Q: What does HSE06 hybrid DFT give for t-Hf₀.₅Zr₀.₅O₂ (P42/nmc) with 3.12% N on the anion sites and 1.56% compensating O vacancies (per O site) (fully relaxed, single Hf₁₆Zr₁₆O₆₁N₂ SQS) (remark: not checked against measurements)?
A: The min(a_pc, b_pc, c_pc) is 5.074 angstrom, the intermediate pseudocubic lattice parameter is 5.080 angstrom and the longest pseudocubic lattice parameter is 5.177 angstrom.